compound  space group  case  method  remark  substitution energy [eV]
B20 PtAl  -  bismuth incorporated on the platinum sublattice (Bi_{Pt}), sublattice concentration 1/16  r2SCAN meta-GGA  -  5.30
AlSnO3  P-31m  Zn substituting for Al, 1 in 6  WC  doubtful: it includes the strain energy of another functional's geometry  6.25
Ba2ScBiO6  Fm-3m  Sn substituting for Bi, 1 in 4  GGA-PBEsol  -  -0.99
Co₂Al₅  P6₃/mmc  zinc incorporated on the cobalt sublattice (Zn_{Co}) (6-fold site), sublattice concentration 1/8  r2SCAN meta-GGA  -  2.42
GaBP₂  P3m1  silicon incorporated on the boron sublattice (Si_{B}) (site 2 of 2), sublattice concentration 1/8  GGA-PBEsol  -  0.20
Ba₂LaTaO₆  R-3  zirconium incorporated on the lanthanum sublattice (Zr_{La}), sublattice concentration 1/4  MACE-MPA-0 (machine-learned potential)  -  0.36
MgPd₉Zn₂  P4/mmm  mercury incorporated on the zinc sublattice (Hg_{Zn}), sublattice concentration 1/8  r2SCAN+SOC  doubtful: it includes the strain energy of another functional's geometry  0.67
AgAlTe2  I-42d  Ru substituting for Ag, 1 in 8  HSE06 hybrid DFT  -  1.76